Computed values

## CaSnCl6 in R-3, #148
derived from r²SCAN and from the RPA on the volume (on r²SCAN's orbitals) results
shrinkage by the RPA: 3.7 %

## Ag2ZnI4 in I-4, #82
derived from r²SCAN and from the RPA on the volume (on r²SCAN's orbitals) results
shrinkage by the RPA: 3.5 %

## AgAlI4 in I-4
derived from r²SCAN and from the RPA on the volume (on r²SCAN's orbitals) results
shrinkage by the RPA: 6.8 %

## AgBI4 in I-4
derived from r²SCAN and from the RPA on the volume (on r²SCAN's orbitals) results
shrinkage by the RPA: 5.2 %